DFT results

Compound, Symmetry, Theory, Computed Eg [eV]
K3AlP2, "C2/c, monoclinic", DD-RSH-CAM, 2.53
C8H6N2S6, P21/c, DFT-LDA, 0.50